Calculated properties

r2SCAN, with HSE06's ε∞ gives Gd2W4O15 (P21/c) a highest zone-centre vibrational frequency including the LO shift of 1013 1/cm and a negative-permittivity bandwidth in the 770–1250 cm⁻¹ range of 47 1/cm.